Calculated properties

- PtTe4Ti in P2/m, at 0.5 GPa: DFT-LDA near-Fermi-level density of states (DOS, window half-width ≈ 0.2 eV) 0.635 states/eV per atom
- TiAu4 in I4/m, +1.5% uniaxial strain along [100]: DFT (PBEsol) near-Fermi-level density of states (DOS, window half-width ≈ 0.2 eV) 0.643 states/eV per atom, strain energy per atom 1.039 meV atom⁻¹, uniaxial tensile stress (negative in compression) 1.454 GPa